{"formula": "Ba-Ti-Ir-Ga compound BaTiIrGa", "sg": "F-43m, #216", "xc": "DFT-LDA", "remark": "doubtful: it includes the strain energy of another functional's geometry", "heat of formation [eV atom⁻¹]": 0.1}
{"formula": "Cd2Hg2SeTe3", "sg": "P3m1, #156", "xc": "Stillinger-Weber (force field)", "V/N [Å3/atom]": 32}